{"compound": "the gas-phase ion-pair formation e⁻ + SnF2(OH)2 → SnF(OH)2⁺ + F⁻ + e⁻", "method": "PBE0-D3(BJ)//ωB97X-D3(BJ)", "remark": "not checked against measurements", "0 K thermochemical threshold energy [eV]": 10.03}
{"compound": "gas-phase DEA reaction GeClI₂ + e⁻ → GeI₂ + Cl⁻", "method": "ωB97M-V//ωB97X-D3(BJ)", "remark": "not checked against measurements", "0 K thermochemical threshold energy [eV]": -1.38}
{"compound": "electron ionization of gaseous ScH₂(OH) with neutral loss of ScH₂ to leave OH⁺ and 2 free electrons", "method": "r2SCAN-D4//ωB97X-D3(BJ)", "remark": "not checked against measurements", "0 K thermochemical threshold energy [eV]": 18.49}
{"compound": "gas-phase DEA reaction TiF₃(OH) + e⁻ → TiF₂(OH) + F⁻", "method": "B2GP-PLYP-D3(BJ)//ωB97X-D3(BJ)", "remark": "not checked against measurements", "0 K thermochemical threshold energy [eV]": 2.37}